Simulation summary

RbO4I in I4_1/a, (100)-oriented surface, 9.0 Å thick film by TM => ionization potential 7.22 eV
KCdBiCl6 in P312 by HSE12s => computed smallest direct gap 4.990 eV